Calculated properties

Al1 Fe1 W10 (space group #156) was studied in r2SCAN, where its volume equals 15.5 Å³ per atom.
Y3O4 (space group Cmcm) was studied in r2SCAN, where its theoretical band gap equals 0.00 eV.
Within r2SCAN, N3 Ti4 Zn1 (space group #194) is found to have a magnetic moment of 0.00 μB per atom.
CsCuHfSe3 (space group Cmcm) was studied in an optimally tuned hybrid (PBE-based, with a spin-orbit correction), where its theoretical excess of the least direct gap over the band gap, by the optimally tuned hybrid equals 0.00 eV.
A (100) slab of Li1 Os4 Ta3 (space group #229) was studied in r2SCAN, where its surface energy equals 3.24 J/m².
Ag8 Bi7 Cl48 Cs16 Tl1 (space group #225) was studied in HSEsol, where its theoretical band gap equals 1.96 eV.
Within r2SCAN, Br1 Cl1 Cu4 Te2 (space group #121) is found to have a volume of 23.1 Å³ per atom.
Within r2SCAN+rVV10, a (100) slab of As4 Ge1 S8 (space group #216) is found to have a semilocal electron affinity of 4.50 eV and a semilocal ionisation energy of 5.51 eV.